{"formula": "Mo(110) surface with a 1/2 ML (2×1) oxygen overlayer in threefold sites", "case": "surface Mo atom (bonded to O and 10 Mo, and to O of the adsorbate; 1.0 Å below the adsorbate-free surface's top heavy atom) beside intact adsorbed AlMe2(OiPr), coverage 0.89 per nm²", "xc": "r²SCAN ΔSCF on r²SCAN+rVV10 geometries", "remark": "its lab check passed, but had no case like this; at best metastable, as a reacted form is lower", "Mo 3d5/2 core-level binding energy (CLBE, Fermi-level reference, aligned to one measured peak) [eV]": 228.23, "Mo 3d5/2 BE shift from the substrate signal [eV]": 0.34, "initial-state Mo 3d5/2 chemical shift referenced to the substrate signal [eV]": 0.47, "final-state contribution to the Mo 3d5/2 core-level shift relative to the substrate peak [eV]": -0.13}